ordered Mg0.5Zn0.25Hg0.25S0.25Te0.75 (#25), biaxially strained by -1% in the (001) plane | DFT (LDA) | conduction-band effective mass: 0.10 m_e
NaSb (P21/c) | DFT-PBE | conduction-band effective mass: 0.24 m_e
YLuTa2O8 (C2), +3% uniaxial strain along [010], other dimensions held | DFT-PBEsol | conduction-band effective mass: 1.39 m_e
ordered Ge0.5Si0.5O2 (#65), in the SnSiO4 lattice | DFT-PBEsol | conduction-band effective mass: 0.21 m_e
Pb3Ti2SnO9 (#6), biaxially strained by +1.5% in the (001) plane | DFT-PBEsol (remark: doubtful) | conduction-band effective mass: 3.73 m_e
ordered Ba0.5Sr0.5TiO3 (#25), ε_[001] = +0.8%, uniaxial | DFT (r2SCAN) | conduction-band effective mass: 0.71 m_e
zinc-blende cadmium monosulfide (#216), (111) plane strained biaxially by +3%, remaining dimensions unchanged | TPSS | conduction-band effective mass: 0.13 m_e; vs measured: unstrained CdS (phase not stated): electron mass = 0.21 m_e (averaged effective mass)
SnF4 (stannic fluoride) (#139), biaxially strained by -0.8% in the (001) plane | SCAN | conduction-band effective mass: 0.56 m_e
Ba2SrTi3O9 (#6), biaxially strained by -2.4% in the (001) plane | r²SCAN+rVV10 | conduction-band effective mass: 0.64 m_e
ZrO2 (zirconium(IV) oxide) (#29), ε_[001] = +1.6%, uniaxial | r²SCAN+rVV10 (remark: doubtful) | conduction-band effective mass: 1.28 m_e
BiSb3S6, sheet, +2% uniaxial strain in its plane, at right angles to a shortest lattice vector, other dimensions held | DFT-PBE | conduction-band effective mass: 0.52 m_e
InB3N4 (Imm2), at 3 GPa | DFT (LDA) (remark: doubtful) | conduction-band effective mass: 0.84 m_e
NaBiO2 (R-3m), +4.5% biaxial strain in the (10-10) plane | DFT-PBE | conduction-band effective mass: 0.34 m_e
BaPbSn2O6 (#8) | DFT-PBEsol (remark: doubtful: it relaxed to a cell whose proportions differ from the given one's by over 8%) | conduction-band effective mass: 0.24 m_e
Ga5PAs4 (R3m), +0.5% biaxial strain in the (0001) plane | TPSS | conduction-band effective mass: 0.05 m_e
Cs2ZrWCl6 (P-3m1) | DFT-PBE | conduction-band effective mass: 0.08 m_e
rock-salt potassium bromide | DFT (r2SCAN) | conduction-band effective mass: 0.39 m_e; vs measured: electron mass = 0.7 m_e (polaron, cyclotron resonance)
MnTi2PbO6 (R3) | DFT (LDA) (remark: doubtful) | conduction-band effective mass: 2.46 m_e
Ta3VO10 (#6) | DFT (LDA) (remark: doubtful) | conduction-band effective mass: 1.67 m_e
GaBP2 (P3m1) | revPBE | conduction-band effective mass: 0.32 m_e
Sb2SSeTe (R3m), +1.5% biaxial strain in the (0001) plane | PBE+D3 | conduction-band effective mass: 0.19 m_e
ordered Mg0.25Cd0.25Zn0.5S (#156) | DFT-PBEsol | conduction-band effective mass: 0.17 m_e
AlB2N3 (#42) | r²SCAN+rVV10 | conduction-band effective mass: 0.64 m_e
InGa5N6 (#146), biaxially strained by +0.8% in the (11-20) plane | rev-vdW-DF2 | conduction-band effective mass: 0.11 m_e
Ge3N4 (trigermanium tetranitride) (#227), in the Si3N4 lattice | DFT (LDA) | conduction-band effective mass: 0.37 m_e
ScB7N8 (#8), ε_[010] = +1%, uniaxial | DFT (LDA) (remark: doubtful) | conduction-band effective mass: 3.77 m_e
ordered Zr0.5Ti0.5O2 (#65), biaxially strained by +1% in the (001) plane | DFT-PBEsol (remark: doubtful) | conduction-band effective mass: 0.87 m_e
MgAl2ZrO6 (#123) | DFT-PBEsol | conduction-band effective mass: 0.66 m_e
spinel sodium wolframate, ε_[111] = -3%, uniaxial | DFT-PBEsol | conduction-band effective mass: 0.52 m_e
PbMgSeTe (#160) | vdW-DF (remark: doubtful) | conduction-band effective mass: 0.24 m_e
In2GaYN4 (Pm), +2% uniaxial strain along [001] | DFT-PBEsol | conduction-band effective mass: 0.11 m_e
GeBiSb3S7 (#156) | r²SCAN+rVV10 | conduction-band effective mass: 0.23 m_e